rev-vdW-DF2//r2SCAN+rVV10 run on HBr adsorbed on bare Ge(111), with adatoms and rest atoms (2×2), coverage 0.60 per nm², reacted: split into Br (on Ge) and H (on Ge), 1 Br-H bond opened (remark: the same calculation in r2SCAN+rVV10 missed its lab check; other products may be lower) finished: reactive adsorption energy from the gas (negative if exothermic) = -1.60 eV
DLPNO-CCSD(T)/CBS//B3LYP-D4 plus ωB97M-V/SMD solvation run on transformation of H3PO4 plus SiF2(OH)(CH2SiH3) into SiH3(CH3) plus SiF2(OH)(OP(O)(OH)2) under aqueous conditions, 1 molar in pure water, molecules treated as undissociated, explicit solvent omitted (remark: checked against only a few measurements) finished: Gibbs energy of reaction at 25 °C = -71.3 kJ/mol
rev-vdW-DF2 run on P penetration into Cu(100), 1.7 P per nm², inward diffusion, most stable site on the surface to most stable site at 2.15–4.3 Å depth (remark: not checked against measurements; the saddle leads to a state with a displaced host atom) finished: overall barrier (without zero-point energy) = 3.22 eV, zero-point correction to the barrier = 0 eV, rate prefactor (300 °C) = 3.2e+12 s⁻¹
rev-vdW-DF2 run on the reaction Ru(CH2CHCH2)2(cod)* + O* → Ru(CH2CHCH2)(CH2CCH2)(cod)* + OH* on Ru(0001) precovered with 7.5 O per nm², 1.59 nm² cell, cod: 1,5-cyclooctadiene (remark: this method missed its lab check on clean surfaces' barriers; the clean surface's cell may differ in width) finished: energy of the transition state less that on the clean surface, both relative to the gas = 0.91 eV
LAK on r2SCAN geometries run on amorphous Ga2O3, O atom (bonded to 3 Ga; 3.83 Å from the defect) at an O vacancy holding two H (charge +2; as one H on metal and a hydroxyl; the missing O was bonded to 3 Ga; nearest metals Ga at 1.8 Å, Ga at 1.9 Å, Ga at 2.3 Å, Ga at 3.0 Å and Ga at 3.7 Å) (remark: such values missed their lab check; a learned potential made the glass) finished: quadrupole coupling C_Q of ¹⁷O = 5.18 MHz
r2SCAN on HSE06 geometries run on α-Al2O3 [R-3c], Hf on Al's site next to interstitial H, charge -1, spin 1/2, about C1 symmetry, nucleus: Al with 6 O at 1.84 to 2.00 Å, 3.45 Å from the atom with the most spin (remark: the isotropic part lacks core polarization) finished: isotropic ²⁷Al hyperfine coupling a = 15.0 MHz, axial ²⁷Al hyperfine coupling b (A∥ = a + 2b) = 0.68 MHz
RPBE//r2SCAN+rVV10 run on bare TiN(100), reaction Ti(OiPr)4 → Ti(OiPr)3* + OiPr* (dissociative adsorption), 1.16 nm² cell (remark: r2SCAN+rVV10 missed its lab check on barriers; a structure isn't fully relaxed; crowded by its periodic images) finished: activation barrier (from the adsorbed state) = 1.56 eV, transition-state energy (relative to the separated reactants) = 1.59 eV, reverse barrier = 0.42 eV, overall barrier (largest rise from any state to a later one) = 1.59 eV
r²SCAN run on C interstitial near the nitrided SiO2/4H-SiC interface on the polar faces, 5.6 Å into the amorphous SiO2 from interface 2, the C face, (000-1), of 4H-SiC against nitrided SiO2, bonded to 2 O + 1 Si at charge +2, bonded to 1 O + 2 Si at charge -2, Fermi level at the VBM of 4H-SiC, against graphite (remark: one site in one model; not checked against measurements) finished: formation energy (charge +1) = 4.03 eV
r2SCAN on r2SCAN+rVV10 geometries run on amorphous-phase Hf2Si2O5N2, reaction Hf-O + NH3 → Hf-NH2 + H-O of one molecule with one Hf-O bond, one Hf–O bond (2.24 Å, chosen for a low saddle-point energy), Hf under attack 6-fold coordinated by O, leaving O shared by 1 Si and 2 Hf at 98° and 142° to the bond (remark: the same calculation in r2SCAN+rVV10 missed its lab check on reaction energies; a learned potential made the glass; other bonds change too; the search is unsure in glasses with a metal; includes a lasting rearrangement of the glass) finished: reaction energy (from the free gas and the empty glass, negative if favourable) = -0.16 eV
rev-vdW-DF2 run on H-terminated Si(110) (apart from the reaction site), band of the Si-H stretch of SiH2 bonded to Ge and Si (2 modes per cell) at the reacting site after the step Si2H6(g) → Si2H5* + H* (at two bonded surface atoms (bare Si and bare Ge)), cell covering 1.3 square nanometres (remark: the product may have lower forms) finished: harmonic wavenumber (intensity-weighted mean) = 2101 cm-1
transition-state theory on PBEsol run on isolated Zn adatom at the B-type step (triangular microfacet) on Rh(111) (remark: the same calculation in r2SCAN+rVV10 missed its lab check on barriers; only a scale, as the barrier is under 3 kT) finished: rate per path of hopping on the terrace (250 °C) = 1.6e+11 s⁻¹, rate per path of hopping on the terrace (400 °C) = 2.8e+11 s⁻¹
PBE0-D3(BJ) on a saddle from the learned potential OrbMol-v2 run on gas-phase reaction PtHF5 + H2 → PtH2F4 + HF (remark: not checked against measurements; DFT didn't confirm this saddle; a species has a lower, rearranged form; strong spin-orbit coupling is left out) finished: transition-state electronic energy relative to the separated reactants (triplet path, step 1 of 2) = 22.6 kJ/mol
r2SCAN with HSE06 band edges run on orthorhombic perovskite ZrPbO3 [Pbam], iron atom occupying a zirconium lattice site, under the most favourable growth conditions for the dopant, Δμ_Fe = -2.59 eV and Δμ_Zr = -9.04 eV relative to the elemental phases (remark: the defect may not keep this charge in a larger cell; not checked against measurements) finished: formation energy with Fermi level at valence band top (charge +4) = -0.22 eV
HSE run on H interstitial near the o-Hf0.5Zr0.5O2(100)/a-Al2O3 interface, 0.2 Å into the orthorhombic Hf0.5Zr0.5O2 from interface 2, bonded to 1 O at charge +1, bonded to 1 Al at charge -1, Fermi level at the VBM of orthorhombic Hf0.5Zr0.5O2, against H2 molecules (remark: one site in one model; the H stays a proton, with its electrons on the stack's own atoms; not checked against measurements) finished: formation energy (charge 0) = 2.11 eV
rev-vdW-DF2 run on hydroxylated monoclinic HfO2(001), with 7.6 bridging OH per nm², band of the Hf-Cl stretch of Cl bonded to Hf (one mode per cell) at the reacting site after the step O-H* + O-HfCl3* → (O)2HfCl2* + HCl (earlier: HfCl4 binds at O-H and loses Cl as HCl; one surface proton had also moved), 1.1 nm² cell (remark: not checked against measurements; the product may have lower forms; less sure, as it couples to atoms that were held) finished: infrared intensity (per cell, field normal to the surface) = 18 km/mol
GGA-PBEsol run on F adatom on V(110) finished: distance to the nearest V atom (at its lowest site) = 2.04 Å, height above the clean surface's outermost atom (at its lowest site) = 1.35 Å, Bader charge (at its lowest site) = -0.76 e, magnitude of its Hirshfeld spin moment (at its lowest site) = 0.00 μB
LC-ωPBE-D3(BJ)/SMD//B3LYP-D4 run on aqueous OH⁻-mediated cleavage of Si-O in Si(OH)3-OAl(OH)3⁻, a cluster mimicking Al silicate, extra explicit waters: 3, etchant: 1 M, mechanism: associative (remark: this method missed its lab check; continuum solvation is poor at so high a charge; includes the metal's uptake of water; the metal may hold too few waters; forms with a further bridge, which can be much lower, were left out) finished: Gibbs energy of the second intermediate relative to the separated reactants (adduct, 25 °C) = 58.5 kJ/mol, Gibbs energy of the third transition state relative to the separated reactants (Si-O breaks, 25 °C) = 72.9 kJ/mol
PBEsol with a finer k-mesh on r2SCAN+rVV10 geometries run on ferroelectric o-phase (Pca21) Hf0.5Zr0.5O2 (001) layer between two grounded Ti-terminated TiN (111) contacts, 8 cation planes thick, ordered alloy, rock-salt TiN strained to fit the film, single domain, polarization counted from cubic fluorite, with Al in place of all the outermost cations and 1/2 O removed for each outermost cation at its top interface, at the top electrode (remark: the same calculation in r2SCAN+rVV10 missed its lab check; an interface reacted; includes any change in the interface's bonding) finished: change in the electron barrier on polarization switching (pointing away from the electrode minus toward it) = 0.90 eV
r²SCAN run on an O vacancy with added 2 H near the interface of amorphous La2O3 on amorphous SiO2, 0.5 Å into the amorphous La2O3 from interface 1 (remark: one site in one model; a nearby site is lower; a lower state of another sort isn't counted; includes a wider rearrangement of the stack; a lower structure may be missing; not checked against measurements) finished: binding energy (positive if bound) relative to 2 free H atoms (charge +2 before and after) = 5.95 eV, binding energy (positive if bound) relative to 2 free H atoms (Fermi level at mid-gap of amorphous La2O3) = 5.95 eV
HSE run on Si3N4/Al0.25Ga0.75N stack with interfaces on the polar Al0.25Ga0.75N faces, Ga atom (bonded to 3 N at 1.81 to 1.92 Å; 2.3 Å from the defect's centre; 1.5 Å into the Al0.25Ga0.75N from the interface at the N face (000-1) of Al0.25Ga0.75N) at an N vacancy (charge +3; 0.8 Å into the Al0.25Ga0.75N from the interface at the N face (000-1) of Al0.25Ga0.75N) in a stack (remark: one small model of the interface) finished: intrinsic-atomic-orbital (IAO) charge of Ga (ground state) = 0.87 e
LAK on r2SCAN geometries run on a-In–Ga–Zn–O with cation ratio In:Ga:Zn = 1:3:6, O atom (bonded to 1 In, 1 Ga and 1 Zn; 2.82 Å from the defect) at an O vacancy holding two H (charge +2; as one H on metal and a hydroxyl; the missing O was bonded to 4 Zn; nearest metals Zn at 1.8 Å, Zn at 2.1 Å, Zn at 2.7 Å, Zn at 2.9 Å and Ga at 3.5 Å) (remark: such values missed their lab check; a learned potential made the glass) finished: quadrupole coupling C_Q of ¹⁷O = 4.61 MHz
rev-vdW-DF2//r2SCAN+rVV10 run on W(110) slab, initially bare, with N surface coverage of 14.2 atoms per square nanometre, simulation cell with a 0.85 nm² cross-section parallel to the surface (remark: a rebuilt layer, which a real surface needn't reach; r2SCAN+rVV10 missed its lab check on level shifts) finished: work function = 5.04 eV, change in work function from the unmodified surface = 0.04 eV
PBE0-D3(BJ)//ωB97X-D3(BJ) run on the gas-phase protolysis TiH2Br2 + H2 → TiH3Br + HBr (remark: the same calculation in ωB97M-V missed its lab check on transition metals' reaction enthalpies) finished: reaction enthalpy at 298 K = 197.0 kJ/mol
LAK on r2SCAN geometries run on a-In-Zn-O (cation ratio In:Zn = 1:3), Zn atom (bonded to 4 O; 3.74 Å from the defect) at interstitial H (charge -1; as H on metal; nearest metals Zn at 1.6 Å, In at 1.9 Å, Zn at 2.7 Å, Zn at 3.0 Å and Zn at 3.1 Å) (remark: such values missed their lab check; a learned potential made the glass; usually not the lowest form at this charge) finished: quadrupole coupling C_Q of ⁶⁷Zn = -30.5 MHz